DFT results

[transition-state theory on rev-vdW-DF2//r2SCAN+rVV10 (no better than guessing on published processes)] pristine Mo(110) against a methylated amorphous SiO2 model of SiOCH bearing 2.8 Si-CH3 and 1.4 OH groups per nm², initial uptake of MoCl5 after the inhibitor pyridine (100 Pa; a full layer wherever it stays), 10 Pa precursor partial pressure (remark: this method missed its lab check on sticking probabilities; first steps on ideal surfaces, not a film's selectivity; one patch of a glass that a learned potential made; the limits are for a further step that takes 1 s or no time; the slab may have a lower form; this approach missed its lab check on selectivity; uptake on Mo(110) may be too high): lower limit of log10 of the uptake rate on Mo(110) over that on SiOCH (400 °C) = -2.2, lower limit of log10 of the uptake rate on Mo(110) over that on SiOCH (550 °C) = -4.2, upper limit of log10 of the uptake rate on Mo(110) over that on SiOCH (400 °C) = 4.3, upper limit of log10 of the uptake rate on Mo(110) over that on SiOCH (550 °C) = 4.4